DFT results

Within DD-PBE0 on HSE06 geometries, a calcium dopant on an aluminum site (Ca_Al) in corundum (Al2O3) (charge +2, spin 3/2, about C3 symmetry, nucleus: Al with 6 O at 1.82 to 1.99 Å, 3.25 Å from the atom with the most spin, mean of 3 alike) (remark: the ground state is unsure; the isotropic part lacks core polarization) is found to have an isotropic ²⁷Al hyperfine coupling a of -4.00 MHz and an axial ²⁷Al hyperfine coupling b (A∥ = a + 2b) of 0.27 MHz.